Task: estimate the r2SCAN+rVV10 result for AuZn2Bi in P21/m.
Answer: density 11.02 g/cm³, energy above competing phases 28 meV/atom, cohesive energy 2.55 eV/atom and states at Fermi level 0.24 per eV per atom

Q: What does r²SCAN give for In2Si in P2_1/m?
A: The density is 5.76 g/cm³, the cohesive energy is 3.13 eV/atom and the states at Fermi level is 0.30 per eV per atom.